DFT results

Calculations on holes in MgTb2Ge2 (P4/mbm, tetragonal) with r2SCAN with spin–orbit coupling (remark: The undoped crystal's own electrons and holes change the coefficient by 10 μV/K or more up to 10²¹ per cm³ at 300 K, up to 10²¹ at 600 K and up to 10²¹ at 900 K, and the second set's often at heavier doping and lower temperature too. Those values hang on the overlap, and on giving electrons and holes the same relaxation time. r2SCAN can close a real gap. In the DFT code and without spin-orbit coupling, HSE06 gives these bands no gap) yield a Seebeck coefficient (1e+18 cm⁻³ doping, 600 K) of 4 uV/K, a Seebeck coefficient (1e+19 cm⁻³ doping, 600 K) of 4 uV/K, a Seebeck coefficient (1e+20 cm⁻³ doping, 600 K) of 4 uV/K and a Seebeck coefficient (1e+21 cm⁻³ doping, 600 K) of 3 uV/K.